r²SCAN gives TiBiSbO₆ (space group #149) (absolute temperature 300 K) a percent 4-phonon contribution to τ⁻¹ of heat-carrying phonons of 20 and a percentage contribution of tunneling to thermal conductivity of 25.
r²SCAN gives Na3Y(CO3)3 (space group Ama2) (at 300 K) a percent 4-phonon contribution to τ⁻¹ of heat-carrying phonons of 9 and a percentage contribution of tunneling to thermal conductivity of 36.
r²SCAN predicts that Mg₄P₆ON₁₂ (space group #217) (absolute temperature 600 K) has a percent 4-phonon contribution to τ⁻¹ of heat-carrying phonons of 5 and a percentage contribution of tunneling to thermal conductivity of 4.
r2SCAN+U gives tavorite-type LiFeSO₄F (absolute temperature 300 K) a percent 4-phonon contribution to τ⁻¹ of heat-carrying phonons of 14 and a percentage contribution of tunneling to thermal conductivity of 19.
r²SCAN gives NbP₄O₁₂ (space group #15) (absolute temperature 300 K) a percent 4-phonon contribution to τ⁻¹ of heat-carrying phonons of 10 and a percentage contribution of tunneling to thermal conductivity of 16.
r²SCAN predicts that GeO2 (space group I-4m2) (at 300 K) has a percent 4-phonon contribution to τ⁻¹ of heat-carrying phonons of 10 and a percentage contribution of tunneling to thermal conductivity of 2.
r2SCAN+U predicts that β-VO₅S (space group #62) (absolute temperature 300 K) has a percent 4-phonon contribution to τ⁻¹ of heat-carrying phonons of 11 and a percentage contribution of tunneling to thermal conductivity of 10.
r²SCAN gives CaPF₇ (space group #2) (absolute temperature 300 K) a percent 4-phonon contribution to τ⁻¹ of heat-carrying phonons of 16 and a percentage contribution of tunneling to thermal conductivity of 16.
r²SCAN predicts that Fe₄ThP₁₂ (space group #204) (absolute temperature 600 K) has a percent 4-phonon contribution to τ⁻¹ of heat-carrying phonons of 8 and a percentage contribution of tunneling to thermal conductivity of 4.
r²SCAN gives MgSe₂O₇ (space group #2) (absolute temperature 300 K) a percent 4-phonon contribution to τ⁻¹ of heat-carrying phonons of 10 and a percentage contribution of tunneling to thermal conductivity of 14.
r²SCAN gives AgGa(SeO4)2 (space group C2/m) (at 300 K) a percent 4-phonon contribution to τ⁻¹ of heat-carrying phonons of 18 and a percentage contribution of tunneling to thermal conductivity of 24.
r²SCAN predicts that Rh2(SO4)3 (space group R-3) (at 600 K) has a percent 4-phonon contribution to τ⁻¹ of heat-carrying phonons of 29 and a percentage contribution of tunneling to thermal conductivity of 42.